Simulation summary

* HPb2PF10 (P-1), Sb substituting for Pb, 1 in 4: MS0 (remark: doubtful: differences from other cells or methods may come from unequal k-meshes, smearings or other settings) highest spin magnetic moment among all atomic sites 0.408 Bohr magnetons
* Br1 Cl3 O8 U4, ultrathin sheet: DFT-HSE06 highest spin magnetic moment among all atomic sites 1.053 Bohr magnetons